Within DFT-r2SCAN, monoclinic LaTaON2 (lanthanum tantalum oxynitride) in P21/c, No. 14 is found to have a ⟨ħω_LO⟩ of 73 meV. Within HSE06 + SOC, electrons in ZrZn in Pm-3m is found to have a thermoelectric power (TEP) at 900 K with doping of 1e+18 per cubic centimetre of 21 μV/K, a thermoelectric power (TEP) at 900 K with doping of 1e+19 per cubic centimetre of 20 μV/K, a thermoelectric power (TEP) at 900 K with doping of 1e+20 per cubic centimetre of 14 μV/K and a thermoelectric power (TEP) at 900 K with doping of 1e+21 per cubic centimetre of -48 μV/K. rhombohedral Sc3In3TiS8 in R-3m, No. 166 was studied in DFT-r2SCAN (remark: has imaginary modes), where its phonon ω_min (imaginary modes negative) equals -18 cm^-1. CrBON in Pmc21 (at 600 K) was studied in DFT-r2SCAN, where its frequency below which phonons contribute 50% of κ_L equals 196 cm^-1 and its frequency below which phonons contribute 90% of κ_L equals 518 cm^-1.